Simulation summary

[PBEsol ΔSCF on r2SCAN+rVV10 geometries] hydroxylated wurtzite ZnO(0001), with 5.6 bridging OH per nm², surface O atom (bonded to 2 Zn, and to In of the adsorbate; 0.1 Å above the adsorbate-free surface's top heavy atom) beside the adsorbed product of the step O-InMe(dmp)* + H2O → O-In(OH)(dmp)* + CH4 (earlier: InMe2(dmp) binds at O-H and loses Me as CH4; dmp = 3-dimethylaminopropyl), coverage 0.92 per nm² (remark: its lab check passed, but had no case like this; the slab has an unscreened polarization field; the slab's own field lowers the top's lines by roughly 0.2 eV against the substrate's; the product may have lower forms): O 1s core-level binding energy (CLBE, from the surface's pre-adsorption vacuum level, aligned to one measured peak) = 532.64 eV, O 1s BE shift from the substrate signal = -0.88 eV
[r2SCAN ΔSCF on r2SCAN+rVV10 geometries] hydroxylated (0001) surface of hexagonal La2O3 with 10.0 OH groups per nm², O atom (in C3H8AlO2; bonded to H and Al; accepting an H bond from O) of the adsorbed product of the step O-AlMe(OiPr)* + H2O → O-Al(OH)(OiPr)* + CH4 (earlier: AlMe2(OiPr) monomer binds at O-H and loses Me as CH4), surface concentration Γ = 0.83 nm⁻² (remark: its lab check passed, but had no case like this; one of several forms of this termination; the surface is metastable, as it has a lower form; the product may have lower forms; a little less sure, as it converged slowly): O 1s core-level binding energy (CLBE, from the surface's pre-adsorption vacuum level, aligned to one measured peak) = 535.78 eV
[PBEsol ΔSCF on r2SCAN+rVV10 geometries] (-111)-oriented monoclinic ZrO2 after surface hydroxylation (4.5 × 10¹⁴ OH/cm² in bridging sites), O atom (bonded to C; one of 5 alike) of intact adsorbed W(CO)6, surface concentration Γ = 0.75 nm⁻² (remark: its lab check passed, but had no case like this): O 1s core-level binding energy (CLBE, from the surface's pre-adsorption vacuum level, aligned to one measured peak) = 538.97 eV, O 1s BE shift from the substrate signal = 4.14 eV
[r2SCAN ΔSCF on r2SCAN+rVV10 geometries] clean GaN(10-10), O atom (in C6O5W; bonded to C, and to Ga of the surface; O-C 1.19 Å, O-surface Ga 2.14 Å) of reacted W(CO)6 (split into C6O5W (on Ga and N) and O (on Ga)), surface concentration Γ = 1.01 nm⁻² (remark: its lab check passed, but had no case like this; other products may be lower): O 1s core-level binding energy (CLBE, from the surface's pre-adsorption vacuum level, aligned to one measured peak) = 537.83 eV
[r2SCAN ΔSCF on r2SCAN+rVV10 geometries] amorphous HfO2 with 6.7 OH per nm², surface O atom (bonded to H and 3 Hf; 1.6 Å below the adsorbate-free surface's top heavy atom) beside the adsorbed product of the step O-H* + Ta(NMe2)5 → O-Ta(NMe2)4* + HNMe2, coverage 0.84 per nm² (remark: its lab check passed, but had no case like this; one small patch, and a learned potential made the glass; the product may have lower forms): O 1s core-level binding energy (CLBE, from the surface's pre-adsorption vacuum level, aligned to one measured peak) = 536.94 eV, O 1s BE shift from the substrate signal = 2.59 eV, O 1s BE shift from the substrate line (initial-state part only) = 1.70 eV, final-state (screening) contribution to the O 1s binding energy shift from the substrate line = 0.89 eV
[r2SCAN ΔSCF on r2SCAN+rVV10 geometries] α-quartz SiO2(10-10) bearing 7.6 vicinal Si-OH per nm², surface O atom (bonded to Si, and to Si of the adsorbate; accepting an H bond from O; 0.2 Å below the adsorbate-free surface's top heavy atom) beside the adsorbed product of the step O-H* + SiH3(NiPr2) → O-SiH3* + HNiPr2, surface concentration Γ = 0.76 nm⁻² (remark: its lab check passed, but had no case like this; the product may have lower forms): O 1s core-level binding energy (CLBE, from the surface's pre-adsorption vacuum level, aligned to one measured peak) = 538.29 eV, O 1s BE shift from the substrate signal = 0.18 eV, O 1s BE shift from the substrate line (initial-state part only) = 0.21 eV, final-state (screening) contribution to the O 1s binding energy shift from the substrate line = -0.03 eV
[RPBE ΔSCF on r2SCAN+rVV10 geometries] Ru(0001), with a quarter layer of O in hcp hollows (2×2), O atom (bonded to N) of intact adsorbed Co(CO)3(NO), coverage 0.99 per nm² (remark: its lab check passed, but had no case like this): O 1s core-level binding energy relative to EF (calibrated against one experimental peak) = 532.59 eV
[HSE06 ΔSCF on r2SCAN+rVV10 geometries] hydroxylated rutile SnO2(110) with terminal OH groups at 4.7 per nm² and bridging OH groups at 4.7 per nm², surface O atom (bonded to H and Sn, and to Ti of the adsorbate; 0.1 Å above the adsorbate-free surface's top heavy atom) beside the adsorbed product of the step O-H* + TiCl4 → O-TiCl3* + HCl, surface concentration Γ = 0.78 nm⁻² (remark: its lab check passed, but had no case like this; the product may have lower forms): O 1s core-level binding energy (CLBE, from the surface's pre-adsorption vacuum level, aligned to one measured peak) = 536.94 eV, O 1s BE shift from the substrate signal = 0.91 eV
[r2SCAN ΔSCF on r2SCAN+rVV10 geometries] amorphous Ta2O5 with 4.7 OH per nm², surface O atom (bonded to H and Ta, and to Al of the adsorbate; 2.2 Å below the adsorbate-free surface's top heavy atom) beside the adsorbed product of the step O-AlEt2* + H2O → O-AlEt(OH)* + C2H6 (earlier: AlEt3 monomer binds at O-H and loses Et as C2H6), coverage 0.79 per nm² (remark: its lab check passed, but had no case like this; one small patch, and a learned potential made the glass; the surface is metastable, as it has a lower form; the product may have lower forms): O 1s core-level binding energy (CLBE, from the surface's pre-adsorption vacuum level, aligned to one measured peak) = 536.64 eV, O 1s BE shift from the substrate signal = 1.41 eV, O 1s BE shift from the substrate line (initial-state part only) = 0.06 eV, final-state (screening) contribution to the O 1s binding energy shift from the substrate line = 1.35 eV
[LAK ΔSCF on r2SCAN geometries] monoclinic HfO2(010) film with Mo(110) top and bottom electrodes and 5.6 × 10¹⁴ cm⁻² of extra oxygen, added O atom (bonded to 3 Hf at 2.07 to 2.11 Å; 3.8 Å into the monoclinic HfO2(010) from the electrode's outer plane) at interstitial O (3.8 Å into the monoclinic HfO2(010) from the electrode's outer plane) in a stack (remark: atoms' shifts narrowly missed their lab check; one small model of the interface; includes a wider rearrangement of the stack; atoms move off their sites; the oxide's binding energies are probably too high): O 1s BE (vs. EF, calibrated to one measured line) = 530.77 eV
[PBEsol ΔSCF on r2SCAN+rVV10 geometries] bare (111) slab of bixbyite-phase Y2O3, O atom (in C5H7O2; bonded to C, and to Y of the surface) of reacted acetylacetone (enol) (split into C5H7O2 (on Y) and H (on O)), surface concentration Γ = 0.52 nm⁻² (remark: its lab check passed, but had no case like this; other products may be lower): O 1s core-level binding energy (CLBE, from the surface's pre-adsorption vacuum level, aligned to one measured peak) = 536.62 eV, O 1s BE shift from the substrate signal = 2.58 eV
[PBEsol ΔSCF on r2SCAN+rVV10 geometries] bare AlN(10-10), O atom (bonded to C, and to Al of the surface; O-C 1.19 Å, O-surface Al 1.97 Å) of intact adsorbed CoCp(CO)2, coverage 1.08 per nm² (remark: its lab check passed, but had no case like this): O 1s core-level binding energy (CLBE, from the surface's pre-adsorption vacuum level, aligned to one measured peak) = 538.55 eV
[r2SCAN ΔSCF on r2SCAN+rVV10 geometries] surface-hydroxylated (0001) α-Al2O3 (areal density of bridging OH = 15.3 nm⁻²), surface O atom (bonded to H and Al, and to Al of the adsorbate; 0.2 Å above the adsorbate-free surface's top heavy atom) beside the adsorbed product of the step O-AlMeCl* + O3 → O-AlCl(CH2-OOOH)* (earlier: AlMe2Cl monomer binds at O-H and loses Me as CH4), surface concentration Γ = 0.73 nm⁻² (remark: its lab check passed, but had no case like this; the product may have lower forms): O 1s core-level binding energy (CLBE, from the surface's pre-adsorption vacuum level, aligned to one measured peak) = 536.71 eV, O 1s BE shift from the substrate signal = 2.47 eV, O 1s BE shift from the substrate line (initial-state part only) = 1.86 eV, final-state (screening) contribution to the O 1s binding energy shift from the substrate line = 0.61 eV
[RPBE ΔSCF on r2SCAN+rVV10 geometries] clean NiAl(110), O atom (bonded to H and C, and to Al of the surface) of intact adsorbed phenol, surface concentration Γ = 1.08 nm⁻² (remark: its lab check passed, but had no case like this): O 1s core-level binding energy relative to EF (calibrated against one experimental peak) = 533.78 eV
[r2SCAN ΔSCF] TiN(001)/amorphous SiO2/TiN(001) with an excess of 1.7 O atoms nm⁻², O atom (bonded to 1 Si at 1.61 Å and 1 Ti at 1.89 Å with an angle of 116°; 4.2 Å from the defect's centre; 1.9 Å into the amorphous SiO2 from the electrode's outer plane) at La on Si's site (2.9 Å into the amorphous SiO2 from the electrode's outer plane) in a stack (remark: atoms' shifts narrowly missed their lab check; one small model of the interface; atoms move off their sites; the oxide's binding energies are probably too high): O 1s BE (vs. EF, calibrated to one measured line) = 530.15 eV
[HSE06 ΔSCF on r2SCAN+rVV10 geometries] (0001)-oriented β-Si3N4 with surface concentrations of 6.0 × 10¹⁴ OH/cm² and 6.0 × 10¹⁴ NH/cm², O atom (bonded to C and Al; accepting 2 H bonds from O) of intact adsorbed AlMe2(OiPr), surface concentration Γ = 0.67 nm⁻² (remark: its lab check passed, but had no case like this; the surface is metastable, as it has a lower form): O 1s core-level binding energy (CLBE, from the surface's pre-adsorption vacuum level, aligned to one measured peak) = 536.66 eV